compound  space group  case  method  average nearest-neighbor distance [Å]  average of the 12 shortest interatomic distances from the Cu site [Å]
NbCu3  I4/mmm  on the lattice of NbAl3  DFT (r2SCAN)  2.709  2.819